Compound & Space group & System & Method & Remark & max. atomic spin moment m$_s$ [μ_B] \\
\hline
FeTlBr$_3$ & Pnma, No. 62 & - & r2SCAN+rVV10 & - & 3.603 \\
EuH$_2$ & Pnma, No. 62 & (001) face, 13.8 Å film & GGA-PBEsol & - & 6.617 \\
double perovskite CoFeLa$_2$O$_6$ & R-3, No. 148 & (11-20) face, 5.4 Å film & HSE12 & - & 3.987 \\
MnPdO4 & C2/m & sheet, 1 layer & rVV10 & not the ground state & 2.591 \\
MoLi$_4$O$_5$ & P-1, No. 2 & P substitutional on O (PO) (site 2 of 5), 1 in 20 & r2SCAN+D3(BJ)-ATM & doubtful: differences from other cells or methods may come from unequal k-meshes, smearings or other settings & 0.426 \\
LiHAlPO5 & P-1 & neutral Al vacancy (site 1 of 2), 36-atom cell & r²SCAN & doubtful: differences from other cells or methods may come from unequal k-meshes, smearings or other settings & 0.368 \\
SmBi2O4Cl & P4/mmm & - & HSE12 & - & 4.968 \\
MoSrF$_6$ & P312, No. 149 & neutral F self-interstitial (F$_{\mathrm{i}}$), 24-atom cell & r²SCAN & - & 1.149 \\
V$_4$O$_3$F$_5$ & Imm2, No. 44 & - & r²SCAN & - & 1.942 \\
fct PtCo & - & As substitutional on Co (AsCo), 1 in 16 & r2SCAN+rVV10 & - & 2.211 \\
MnSbSe$_2$Br & Pnma, No. 62 & (010) face, 7.9 Å film & GGA-PBEsol & not the ground state & 4.292 \\
hexagonal Mg$_3$BN$_3$ & - & Cr substitutional on B (CrB), 1 in 8 & r2SCAN+rVV10 & doubtful: the result may have an error that comes from the set-up or the analysis & 2.222 \\
BiFeAl2O6 & R3 & - & r²SCAN & not the ground state & 4.036 \\
IrMn$_2$N & P-6m2, No. 187 & (11-20) face, 6.6 Å film & r²SCAN & doubtful & 3.531 \\
beta-CrAsO$_4$ & - & - & DSH & - & 2.944 \\
Ag2Cu3F8 & C2/m & (110) surface, 5.1 Å film & HSE12s & - & 0.871 \\